Calculated properties

We ran RPBE-D3//r2SCAN+rVV10 on CoCp(CO)2 adsorbed on Si(100)-(2×1), with one F on each dimer atom (coverage 0.85 per nm², reacted: 1 of its O on 1 Si, 1 of its C on 1 Si, inserted into a surface bond, and in the surface 1 Si-Si bond opened) (remark: not checked against measurements; other products may be lower) and found that its reactive adsorption energy from the gas (negative if exothermic) is -0.19 eV.
When SiF2 adsorbed on amorphous SiO2 with 4.1 OH per nm² (coverage 0.69 per nm², reacted: its Si on 1 O and 1 Si, inserted into a surface bond, and in the surface 1 Si-O bond opened) is calculated with ωB97M-V//r2SCAN+rVV10 (remark: the same calculation in r2SCAN+rVV10 missed its lab check; one small patch, and a learned potential made the glass; the surface is metastable, as it has a lower form; other products may be lower), the reactive adsorption energy from the gas (negative if exothermic) is -1.42 eV.
We ran RPBE-D3//r2SCAN+rVV10 on SiMeCl3 adsorbed on amorphous HfO2 with 6.7 OH per nm² (coverage 0.84 per nm², reacted: split into SiCH3Cl2 (on O) and Cl (on Hf), 1 Si-Cl bond opened) (remark: not checked against measurements; one small patch, and a learned potential made the glass; other products may be lower) and found that its reactive adsorption energy from the gas (negative if exothermic) is -1.66 eV.